Calculated properties

r²SCAN gives an unsupported (110) film with a thickness of 0.68 nm, made of tungsten disilicide (I4/mmm) (3 atomic layers, with 5.6 Cl atoms/nm² adsorbed in an ordered layer on the top face) (remark: not checked against measurements; magnetic here, unlike the bulk, perhaps spuriously) an adsorption energy per Cl atom relative to ½ Cl2 (negative = bound, no ZPE) of -2.20 eV.
RPBE on rescaled PBEsol geometries gives an unsupported (110) film with a thickness of 1.2 nm, made of cobalt aluminide (Pm-3m) (6 atomic layers, with 8.9 Cl atoms/nm² adsorbed in an ordered layer on the top face) (remark: not checked against measurements; the adsorbed atoms are so close that they probably repel and overlap) an adsorption energy per Cl atom relative to ½ Cl2 (negative = bound, no ZPE) of -1.40 eV.
RPBE on rescaled r2SCAN geometries gives an unsupported (100) film with a thickness of 1.16 nm, made of iridium (Fm-3m) (6 atomic layers, with 6.7 Cl atoms/nm² adsorbed in an ordered layer on the top face) (remark: not checked against measurements) an adsorption energy per Cl atom relative to ½ Cl2 (negative = bound, no ZPE) of -1.57 eV.
RPBE on rescaled r2SCAN geometries gives an unsupported (010) film with a thickness of 0.62 nm, made of titanium disilicide (Fddd) (with a the shortest axis and c the longest, 9 atomic layers, both faces Si-terminated and cut 0.72 Å above the next Ti layer, with 4.9 Cl atoms/nm² adsorbed in an ordered layer on the top face) (remark: not checked against measurements) an adsorption energy per Cl atom relative to ½ Cl2 (negative = bound, no ZPE) of -2.14 eV.
r²SCAN predicts that an unsupported (110) film with a thickness of 1.06 nm, made of AlIr (Pm-3m) (5 atomic layers, with 7.9 Cl atoms/nm² adsorbed in an ordered layer on the top face) (remark: not checked against measurements; the adsorbed atoms are so close that they probably repel and overlap) has an adsorption energy per Cl atom relative to ½ Cl2 (negative = bound, no ZPE) of -1.76 eV.
RPBE on rescaled r2SCAN geometries predicts that a free-standing 0.78 nm thick (001) film of MoSi2 (I4/mmm) (6 atomic layers, both faces Si-terminated and cut 1.29 Å above the next Mo layer, with 9.7 Cl atoms/nm² adsorbed in an ordered layer on the top face) (remark: not checked against measurements; the adsorbed atoms are so close that they probably repel and overlap) has an adsorption energy per Cl atom relative to ½ Cl2 (negative = bound, no ZPE) of -1.74 eV.
PBEsol on rescaled r2SCAN geometries predicts that an unsupported (111) film with a thickness of 1.07 nm, made of nickel monoaluminide (Pm-3m) (13 atomic layers, both faces Al-terminated, with 7.1 Cl atoms/nm² adsorbed in an ordered layer on the top face) (remark: not checked against measurements) has an adsorption energy per Cl atom relative to ½ Cl2 (negative = bound, no ZPE) of -2.24 eV.